DFT results

* SrCuMnSe3 (Cmcm): MACE-MPA-0 (machine-learned potential) lowest zone-center optical phonon frequency (negative if imaginary) 35.64 cm⁻¹
* Ag2Cu3Al (P2/m): MACE-MPA-0 (machine-learned potential) lowest zone-center optical phonon frequency (negative if imaginary) 55.19 cm⁻¹
* Cd4HgS2Se3 (R3m): PET-MAD-S 1.6+D3(BJ) (machine-learned potential) lowest zone-center optical phonon frequency (negative if imaginary) 18.14 cm⁻¹
* AuAg6Zn2 (C2/m): PET-OMat-S (machine-learned potential) lowest zone-center optical phonon frequency (negative if imaginary) 43.27 cm⁻¹
* CaLaCo4As4 (P4/mmm): PET-OMat-S (machine-learned potential) lowest zone-center optical phonon frequency (negative if imaginary) 60.22 cm⁻¹
* SrRuPF (P4/nmm): PET-MAD-S 1.6 (machine-learned potential) lowest zone-center optical phonon frequency (negative if imaginary) 72.65 cm⁻¹
* VPd2Au (R3m): PBEsol lowest zone-center optical phonon frequency (negative if imaginary) 46.55 cm⁻¹
* Pt3Pd2Zn4 (P-3m1): PET-MAD-S 1.6 (machine-learned potential) lowest zone-center optical phonon frequency (negative if imaginary) 65.17 cm⁻¹
* Ag2Sn3Se8 (C2/m): PET-MAD-S 1.6 (machine-learned potential) lowest zone-center optical phonon frequency (negative if imaginary) 26.84 cm⁻¹
* Mg4IrRh3 (R-3m): PBEsol lowest zone-center optical phonon frequency (negative if imaginary) 85.05 cm⁻¹
* Ru5Co2 (R-3m): PET-OMat-S (machine-learned potential) lowest zone-center optical phonon frequency (negative if imaginary) 65.56 cm⁻¹
* Hg2ZnTe3 (I-4m2): PBEsol lowest zone-center optical phonon frequency (negative if imaginary) 21.91 cm⁻¹